KEuPdO3 (C2/m)
functional: r2SCAN
computed Eg: 0.1 eV

CaAs (P-62m)
functional: HSE06
computed Eg: 0.4 eV

Li3Ni2AlO6 (C2/m)
functional: r2SCAN+U
computed Eg: 0.7 eV

Li2CoO3 (C2/m)
functional: r2SCAN+U
computed Eg: 1.6 eV

AgCuHgI4 (I-4)
functional: r2SCAN+rVV10
computed Eg: 1.0 eV

AgSbCl (P-3m1)
functional: HSE06
computed Eg: 0.9 eV

NaTlCl4 (P21/c)
functional: HSE06
computed Eg: 3.0 eV

CsKAu2Cl6 (I-4m2)
functional: HSEsol
computed Eg: 1.4 eV

RbKPdI6 (F-43m)
functional: HSEsol
computed Eg: 0.5 eV

lithium hexafluoroplatinate(IV) (P42/mnm)
functional: HSE06
computed Eg: 4.8 eV

LiCaSb (Pnma)
functional: r2SCAN
computed Eg: 1.0 eV

Cs2AuScBr6 (I4/mmm)
functional: r2SCAN+rVV10
computed Eg: 1.9 eV

Hg4O2BrF (Cc)
functional: HSE06
computed Eg: 2.7 eV

beryllium dinitride (P63/m)
functional: HSE06
computed Eg: 1.8 eV

half-Heusler titanium cobalt antimonide
functional: DD-r2SCANH with spin-orbit coupling
computed Eg: 1.4 eV

KBiClF6 (Cm)
functional: HSE06
computed Eg: 2.7 eV